Simulation summary

Q: What does GGA-PBEsol give for Mg3BN3 (space group P4/mmm) (-1% biaxial strain in the (001) plane)?
A: The energy relative to the unstrained cell is 1.982 meV/atom and the mean in-plane stress, positive in tension is -2.949 GPa.

Task: estimate the rVV10 result for LaH2I (space group P-3m1, no. 164) (+1.8% shear deformation between [11-20] and [0001]).
Answer: energy relative to the unstrained cell 0.210 meV/atom and shear stress 0.171 GPa

Task: estimate the MACE-MPA-0 (machine-learned potential) result for yttrium dialuminide (YAl2) (space group P6/mmm, no. 191) (under biaxial strain of +1% in the (0001) plane).
Answer: energy relative to the unstrained cell 2.105 meV/atom and mean in-plane stress, positive in tension 1.600 GPa

Q: What does GFN1-xTB (tight binding) give for InGaAl4P6 (space group P3m1, no. 156) (under biaxial strain of -1% in the (0001) plane)?
A: The energy relative to the unstrained cell is 2.038 meV/atom and the mean in-plane stress, positive in tension is -1.492 GPa.

Q: What does r²SCAN give for Sr2GeO4 (space group I4/mmm) (-1% biaxial strain in the (001) plane)?
A: The energy relative to the unstrained cell is 2.012 meV/atom and the mean in-plane stress, positive in tension is -2.540 GPa.

Task: estimate the PET-OMAD-S+D3(BJ) (machine-learned potential) result for copper(III) fluoride (CuF3) (space group R-3c, no. 167) (under biaxial strain of -2.4% in the (10-10) plane).
Answer: energy relative to the unstrained cell 4.461 meV/atom and mean in-plane stress, positive in tension -2.674 GPa

Q: What does r²SCAN give for wolframite-type MgMoO4 (space group P2/c) (-3.6% biaxial strain in the (001) plane)?
A: The energy relative to the unstrained cell is 24.45 meV/atom and the mean in-plane stress, positive in tension is -10.60 GPa.

Task: estimate the r2SCAN+SOC result for AgCuCdSiTe4 (space group I-4) (+2% biaxial strain in the (110) plane).
Answer: energy relative to the unstrained cell 5.951 meV/atom and mean in-plane stress, positive in tension 1.582 GPa